hybrid DFT (HSE06) run on CuLiS [R3̄m, No. 166] finished: cell volume per atom = 14.7 Å³/atom